| Formula | Symmetry | System | Method | Remark | Computed band gap [eV] |
|---|---|---|---|---|---|
| BaIrSiO₆ | P312 | +2% [112̄0] uniaxial strain, lateral dimensions fixed | HSE03 | doubtful | 0.70 |